crystal & space group & system & method & remark & result \\
\hline
Gd2Tl & P63/mmc & (11-20) surface, 5.4 Å film & HSE06 hybrid DFT & doubtful: the result may have an error that comes from the set-up or the analysis & maximum site-projected spin moment 7.564 μ_B \\
Sc-Au-Zn-Al compound ScAu$_{4}$Zn$_{2}$Al & R$\bar{3}$m, no. 166 & - & r2SCAN meta-GGA & - & lattice parameter a 4.480 Å; c 23.16 Å \\